formula	symmetry	system	theory	Θ_D (elastic) [K]
Ca₃GeO₅	I4/mcm	-	GGA-PBEsol	531.8
YInCO	R-3m	-	GGA-PBEsol	458.4
As₂Ba₅OTe	P4/mmm	-	GGA-PBEsol	203.3
BaOSe₂Si	P2₁2₁2₁	same cell size and shape as SrSiOSe₂	HSE06	229.1
LaPdAl	C2/m	-	GGA-PBEsol	260.9
NbRh	Pmma	-	GGA-PBEsol	372.9
Na2Li2CaBi2	R-3m	-	r²SCAN	227.7
CaSbO3	C2/m	-	HSE06	460.8
AlCu₄In	C2/m	-	r²SCAN	349.5
LuO₃Sc	R3m	-	GGA-PBEsol	429.6
STa	I4₁md	-	GGA-PBEsol	400.6
Cl₆InRbZn	P312	-	r²SCAN	179.9
Al₂EuPt	R3m	-	MACE-MPA-0 (machine-learned potential)	256.7
Cs₄Mg₂SiSn	Amm2	-	r²SCAN	117.4
GaKS₂	I4̄2d	-	GGA-PBEsol	222.7
Cu₂NbNi₂Rh	Imm2	-	GGA-PBEsol	469.0
F₆TiZn	P3̄1c	-	LDA	435.6
MnCo	Pnma	-	GGA-PBEsol	667.4
LaO₃Sc	Imma	same cell size and shape as LaYO₃	GGA-PBEsol	366.1
CHf₂	P3̄m1	-	AM05	308.3
O₃SnZn	R32	-	PBEsol+D3(BJ)	448.6
BaMgAg2Au3	C2	-	GGA-PBEsol	190.2
AlNNb₃	Cmcm	same cell size and shape as Nb₃GaN	GGA-PBEsol	513.6
AmCl₂	P2₁/c	-	GGA-PBEsol	147.1